LiV6O7 (R-3m) | r2SCAN | maximum atomic magnetic moment μ_max: 2.07 μ_B | magnetization: 0.00 T | absolute value of the spin polarization at EF: 0.00 % | energetic preference for ferromagnetism over the lowest-lying alternative ordering: -321 meV per magnetic atom
thallium yttrium uranium chloride (Tl4Y7UCl28) (P1, No. 1) | r²SCAN+rVV10 (remark: the magnetic order is undecided) | maximum atomic magnetic moment μ_max: 2.67 μ_B | magnetization: 0.03 T | energetic preference for ferromagnetism over the lowest-lying alternative ordering: 0.0 meV per magnetic atom
Ta3V2Si3C (P6_3/mcm, No. 193) | r2SCAN (remark: the magnetic order is undecided) | maximum atomic magnetic moment μ_max: 0.21 μ_B | magnetization: 0.00 T | absolute value of the spin polarization at EF: 0.00 % | energetic preference for ferromagnetism over the lowest-lying alternative ordering: 0.0 meV per magnetic atom
manganese aluminum oxide (MnAlO3) (P-1, No. 2) | r²SCAN+U | maximum atomic magnetic moment μ_max: 3.28 μ_B | magnetization: 0.00 T | energetic preference for ferromagnetism over the lowest-lying alternative ordering: -40 meV per magnetic atom